Simulation summary

Crystal & Case & Functional & Remark & Energy of the initial state with respect to the neutral site plus free HCl [eV] & Final-state energy on the reaction path, measured from the unreacted neutral site and isolated HCl [eV] \\
\hline
regular Si–O bond near the interface between amorphous SiO2 and amorphous HfO2 on top of it & 1.3 Å into the amorphous SiO2 from interface 1, total charge 0, reaction: among the atoms of Si-O + HCl, a step that breaks Cl-H and forms O-H and Si-Cl & DFT-r2SCAN & one path at one site in one model; not checked against measurements & 0.44 & 2.98 \\